Simulation summary

Calculations on orthorhombic CsPbBr3 with hybrid DFT (HSE06) (remark: of the electrons alone, at long wavelengths) yield an optical refractive index of 1.96 and a linear birefringence of 0.0216. Calculations on zircon-type ScPO4 [I41/amd] with hybrid DFT (HSE06) (remark: without LO-TO splitting) yield a highest phonon wavenumber at q = 0 (without LO–TO splitting) of 1098 1/cm.